| Compound | System | Method | Remark | Fermi contact coupling A_iso of ¹⁷O [MHz] | Principal value of A(¹⁷O) with the smallest magnitude [MHz] | Principal ¹⁷O HFCC (middle in magnitude) [MHz] | Oxygen-17 principal hyperfine parameter A of largest magnitude [MHz] |
|---|---|---|---|---|---|---|---|
| amorphous InGaZnO4 of low density (4.75 g/cm³) | O atom (neighbours Ga at 1.83 Å (which has 3 O), In at 2.13 Å (5 O), In at 2.15 Å (6 O); 2.91 Å from the defect) at an O vacancy (charge +1; the missing O was bonded to 2 Ga and 1 Zn; nearest metals Ga at 1.7 Å, Ga at 1.9 Å, Zn at 2.3 Å, Ga at 3.6 Å and In at 3.8 Å) | HSE06 on r2SCAN geometries | not checked against measurements; a learned potential made the glass; this form is never the stable one in HSE06 | -36.1 | -23.3 | -23.4 | -61.5 |